With LDA, we obtain for BaCl₅FSi [I4mm] (remark: doubtful: the cell and its end members may not have kept one structure) a ΔE_mix vs. Fm3̄m BaSiF₆ and Fm3̄m BaSiCl₆ of -8.078 meV per atom.